Simulation summary

* amorphous Si45Hf30Al25 oxynitride with 28% N: r²SCAN with HSE06's shift (remark: a learned potential made the glass) calculated Tauc gap 4.60 eV, refractive index at 633 nm 1.880
* Sb29S71 glass: r²SCAN+rVV10 (remark: a learned potential made the glass) density 3.580 g/cm³, Young's modulus 19.7 GPa, mean bond length 2.412 Å, formation energy -0.102 eV/atom
* As22Sb18Se41S19 glass: r²SCAN with HSE06's shift (remark: a learned potential made the glass) refractive index at 1550 nm 2.963
* Zr0.51Hf0.49O1.286N0.476 glass: r²SCAN+rVV10 (remark: a learned potential made the glass) density 7.758 g/cm³, Young's modulus 167 GPa, mean coordination of the cations 6.30, mean bond length 2.146 Å, formation energy -3.13 eV/atom
* Sb34Ge25Se34Te7 glass: r²SCAN (remark: a learned potential made the glass) static dielectric constant 28.0
* 78SiO2-9.9P2O5-12.1CaO glass (mol%): r²SCAN (remark: a learned potential made the glass) static dielectric constant 4.79
* 83SiO2-17Na2O glass (mol%): r²SCAN (remark: a learned potential made the glass) static dielectric constant 5.16
* 54.7HfO2-33.5SiO2-8.9Nb2O5-2.8Ta2O5 glass (mol%): r²SCAN with HSE06's shift (remark: a learned potential made the glass) calculated Tauc gap 4.64 eV, refractive index at 633 nm 1.922
* amorphous Hf60Si32Ti8 oxide: r²SCAN (remark: a learned potential made the glass) static dielectric constant 12.6
* Si0.66Ba0.18Al0.16O0.551N0.793 glass: r²SCAN (remark: a learned potential made the glass) static dielectric constant 9.74
* 70.5SnO2-15.6Ga2O3-13.9GeO2 glass (mol%): r²SCAN with HSE06's shift (remark: a learned potential made the glass) refractive index at 633 nm 2.025
* 41.8Nb2O5-58.2ZrO2 glass (mol%): r²SCAN with HSE06's shift (remark: a learned potential made the glass) calculated Tauc gap 4.29 eV, refractive index at 633 nm 2.190